Sc4Ru8Ga2AlIn (I4/mmm) was studied in PET-MAD-S 1.6 (machine-learned potential), where its transverse speed of sound in a polycrystal equals 2.742 km/s and its elastic Debye temperature equals 369.1 K. K2LiRhF6 (Fm-3m) was studied in GW (G₀W₀@PBE), where its theoretical band gap equals 5.56 eV.